Computed values

Crystal  Method  Remark  Δ_rE for separately adsorbed species [eV]
B–N bond scission of BN* to B* + N* over Ru(10-15)  r2SCAN+rVV10//rev-vdW-DF2  not checked against measurements  -0.01